First-principles data

[DD-r²SCANH] NaAlP2Se6 (C2, no. 5): computed bandgap energy = 3.35 eV
[SCAN0] GeSi5 (I-4m2, no. 119), under 2 GPa pressure: computed bandgap energy = 1.84 eV